Computed values

a-As29Ga9Ge18S35.2Te8.8 by r²SCAN+D3 (remark: a learned potential made the glass) → formation energy -0.176 eV/atom
a-Al0.42Y0.33Hf0.25O1.625 by r²SCAN+rVV10 (remark: a learned potential made the glass) → harmonic heat capacity (100 K) 0.162 J/(g K), harmonic heat capacity (150 K) 0.253 J/(g K), harmonic heat capacity (200 K) 0.327 J/(g K), harmonic heat capacity (250 K) 0.384 J/(g K), harmonic heat capacity (300 K) 0.426 J/(g K), harmonic heat capacity (400 K) 0.482 J/(g K)